DFT results

compound	space group	case	functional	remark	result
InS	P63/mmc	Si substituting for In, 1 in 16	PBE+D3(BJ)	doubtful	net spin magnetisation per cell 0.104 μ_B; maximum atom-resolved spin moment 0.008 μ_B
GeSi₂	Cm	neutral V_Si (site 8 of 8), 36-atom cell	LDA	doubtful	net spin magnetisation per cell 0.227 μ_B; maximum atom-resolved spin moment 0.036 μ_B
zinc blende ZnS	F4̄3m	neutral V_Zn, 32-atom cell	PBEsol	doubtful: the moment doesn't fit the electron count, so bands are partly filled on this k-mesh	net spin magnetisation per cell 0.734 μ_B; maximum atom-resolved spin moment 0.060 μ_B
Ga4Al3As7	Cm	neutral Al vacancy (site 1 of 3), 42-atom cell	PBEsol	doubtful	net spin magnetisation per cell 1 μ_B
MoS₂	-	Sb_S in a sheet, 12.5% Sb	LAK	-	net spin magnetisation per cell 1 μ_B; maximum atom-resolved spin moment 0.151 μ_B
MgHgSe2	P3m1	Sb substituting for Se (next to 1 Hg and 3 Mg), 12.5% Sb	PBEsol	doubtful	net spin magnetisation per cell 0.426 μ_B; maximum atom-resolved spin moment 0.104 μ_B
TiSn2Se6	P-3m1	P substituting for Se (site 3 of 3), 1 in 24	LDA+U	doubtful: it relaxed to a cell whose proportions differ from the given one's by over 8%	net spin magnetisation per cell 0.555 μ_B; maximum atom-resolved spin moment 0.051 μ_B
WCrS₂Se₂	P3m1	Sb_S (next to 3 Cr), under -2% of biaxial strain in the (0001) plane, 1 in 8	PBE	doubtful: the moment doesn't fit the electron count, so bands are partly filled on this k-mesh	net spin magnetisation per cell 0.714 μ_B; maximum atom-resolved spin moment 0.464 μ_B
CaMn₂Sb₂	P3̄m1	Bi_Sb, 1 in 12	PBEsol	-	net spin magnetisation per cell 0.000 μ_B; maximum atom-resolved spin moment 4.231 μ_B
In₂GaPAs₂	P1	neutral V_Ga (next to 4 As), 24-atom cell	PBE	doubtful	net spin magnetisation per cell 0.204 μ_B; maximum atom-resolved spin moment 0.042 μ_B
AgSbBr4	P2/m	neutral Ag interstitial, 24-atom cell	LDA	doubtful	net spin magnetisation per cell 0.370 μ_B; maximum atom-resolved spin moment 0.107 μ_B
CdI₂	-	Tl_Cd in a sheet, 1 in 12	PBE	-	net spin magnetisation per cell 1 μ_B; maximum atom-resolved spin moment 0.209 μ_B
Cd2HgSeTe2	P3m1	As substituting for Se, 1 in 4	LAK	doubtful	net spin magnetisation per cell 0.412 μ_B; maximum atom-resolved spin moment 0.069 μ_B
Li₂HfO₃	C2/m	Nb_Hf, 25% Nb	HSE06	doubtful	net spin magnetisation per cell 0.998 μ_B; maximum atom-resolved spin moment 0.796 μ_B
Rb₂Sn₂O₃	R3̄m	neutral V_Sn, 28-atom cell	LDA	doubtful: the moment doesn't fit the electron count, so bands are partly filled on this k-mesh	net spin magnetisation per cell 0.822 μ_B; maximum atom-resolved spin moment 0.070 μ_B
PbCl₂	Fm3̄m	neutral V_Pb, 24-atom cell	r²SCAN	doubtful: the moment doesn't fit the electron count, so bands are partly filled on this k-mesh	net spin magnetisation per cell 1.777 μ_B; maximum atom-resolved spin moment 0.120 μ_B
NaSnP	P6₃mc	neutral Pᵢ, 24-atom cell	HSE06	doubtful	net spin magnetisation per cell 0.500 μ_B; maximum atom-resolved spin moment 0.071 μ_B
SrCu3Sn4O12	Im-3	Ag substituting for Cu, 1 in 6	PBE+U	-	net spin magnetisation per cell 3.986 μ_B; maximum atom-resolved spin moment 0.675 μ_B
CoNi₃Al₄	Im3̄m	Sn_Al, 1 in 16	PBEsol	doubtful	net spin magnetisation per cell 2.132 μ_B
CdZn₂S₃	P3m1	neutral V_Cd, 24-atom cell	PBE	doubtful: the moment doesn't fit the electron count, so bands are partly filled on this k-mesh	net spin magnetisation per cell 0.776 μ_B; maximum atom-resolved spin moment 0.111 μ_B
Ca2BiNbO6	Amm2	W substituting for Nb, 1 in 4	PBE	-	net spin magnetisation per cell 1 μ_B; maximum atom-resolved spin moment 0.226 μ_B
Sc₂GaAlN₄	I4̄	Pb_Sc (site 2 of 2), 25% Pb	HSE03	doubtful	net spin magnetisation per cell 0.013 μ_B; maximum atom-resolved spin moment 0.007 μ_B
GaAl2N3	P3m1	neutral N vacancy (next to 1 Al and 3 Ga), 24-atom cell	LDA	doubtful	net spin magnetisation per cell 0.000 μ_B; maximum atom-resolved spin moment 0.000 μ_B
In2GaAlO6	R3	Hg substituting for Al, 1 in 4	vdW-DF-C09	-	net spin magnetisation per cell 1 μ_B; maximum atom-resolved spin moment 0.137 μ_B
ferroelectric LiNbO₃	R3c	Ti_Nb, 1 in 8	LDA+U	-	net spin magnetisation per cell 0.998 μ_B; maximum atom-resolved spin moment 0.136 μ_B
rutile GeO₂	-	neutral V_Ge, 24-atom cell	r²SCAN	-	net spin magnetisation per cell 4 μ_B; maximum atom-resolved spin moment 0.499 μ_B
Ta₂O₅	Cmmm	W_Ta, 25% W	PW91	doubtful	net spin magnetisation per cell 0.306 μ_B; maximum atom-resolved spin moment 0.208 μ_B
Mg₂Zn₃S₅	Cm	As_S (site 1 of 5), 1 in 15	PBE+D3	-	net spin magnetisation per cell 1 μ_B; maximum atom-resolved spin moment 0.750 μ_B
InGa₂Al₃As₆	Pm	neutral V_As (site 5 of 6), 24-atom cell	PBE	doubtful	net spin magnetisation per cell 0.190 μ_B; maximum atom-resolved spin moment 0.048 μ_B
K₂GeAs₂	Ibam	neutral V_As, 30-atom cell	PBEsol	-	net spin magnetisation per cell 1 μ_B; maximum atom-resolved spin moment 0.071 μ_B
stishovite (SiO₂)	-	Ag_Si, 1 in 8	PBEsol+D3	doubtful	net spin magnetisation per cell 0.500 μ_B; maximum atom-resolved spin moment 0.187 μ_B
chalcopyrite MgSiN₂	-	neutral V_Si, 32-atom cell	MS2	-	net spin magnetisation per cell 4 μ_B; maximum atom-resolved spin moment 0.562 μ_B